Simulation summary

- regular C-O bond near the interface of SiO2 on 4H-SiC(1-100), 0.4 Å into the amorphous SiO2 from interface 1, total charge 0, reaction: C-O + H2 → C-H + H-O: RPBE (remark: one path at one site in one model; may include a change elsewhere in the stack; not checked against measurements) energy barrier from the initial state to the transition state 2.30 eV, activation energy of the reverse reaction 3.86 eV, energy change of the reaction (products minus reactants) -1.56 eV
- SiO2 on Si0.5Ge0.5(001) strained to Si, Si dangling bond (backed by two Si and one Ge, a model of the Pb1 centre) near the interface, 1.0 Å into the Si0.5Ge0.5 from interface 1, total charge 0, reaction: Si-H → H in one of that atom's back bonds: HISS (remark: one path at one site in one model; the same calculation in HSE06 missed its lab check) energy barrier from the initial state to the transition state 2.09 eV
- near-interface Si dangling-bond defect backed by one Si and two O in SiO2 on Si(110), 1.4 Å into the amorphous SiO2 from interface 1, total charge 0, reaction: among the atoms of Si• + H2S, a step that breaks S-H and forms Si-H: LC-ωPBE (remark: one path at one site in one model; a more direct path may be much lower; the reactants have a lower arrangement; not checked against measurements) energy barrier from the initial state to the transition state 0.31 eV
- dangling bond on a silicon atom with two Si and one O nearest neighbors, in the vicinity of the HfSiO4/Si(001) interface, 0.7 Å into the Si from interface 1, the upper (001) face of Si against HfSiO4, total charge +1, reaction: Si-H + H on an anion → bare Si + H2: hybrid DFT (HSE06) (remark: one path at one site in one model; the reactants have a lower arrangement; this method missed its lab check) energy barrier from the initial state to the transition state 0.65 eV, energy change of the reaction (products minus reactants) 0.55 eV